## amorphous InGaZnO4 of low density (5.24 g/cm³), O atom (neighbours Ga at 1.82 Å (which has 4 O), Zn at 1.92 Å (4 O), Zn at 1.98 Å (3 O); 2.96 Å from the defect) at interstitial H (charge -1; as H on metal; nearest metals Zn at 1.6 Å, Zn at 1.7 Å, Ga at 2.7 Å, Zn at 3.1 Å and In at 3.1 Å)
DFT-r2SCAN results
remark: not checked against measurements; a learned potential made the glass; usually not the lowest form at this charge; without the cell's charged background, about 0.2 eV higher per unit of positive charge; with the core hole its sign may differ
O 1s binding energy shift in the initial-state approximation, relative to the O mean in the pristine film: -0.33 eV
O 1s binding energy shift without final-state effects, relative to the same atom in the absence of the defect: -0.40 eV